DFT results

With r²SCAN+rVV10, we obtain for an M-phase (P21/c) Hf0.5Zr0.5O2 (110) film with 8 layers of metal ions and vacuum on both sides (Hf and Zr in alternate planes, with 4 H2O taken up on each face per 38 Å² cell) (remark: not checked against measurements; some molecules are loosely bound and turn easily; sensitive to the arrangement of H) a cation interlayer relaxation Δd_7,8 vs. bulk (counted from the higher-E_vac surface) of 2.2 %. Calculations on a free-standing HfO2 slab (parent phase: tetragonal P42/nmc, orientation: (100), cation layers: 8) (indexed on a 3.6 × 3.6 × 5.2 Å cell, with 1 × (O replaced by 2 F) on each face per 37 Å² cell) with r²SCAN+rVV10 (remark: not checked against measurements; it may have no barrier to the lower form; only metastable) yield a cation interlayer relaxation Δd_7,8 vs. bulk (counted from the higher-E_vac surface) of -19.6 %.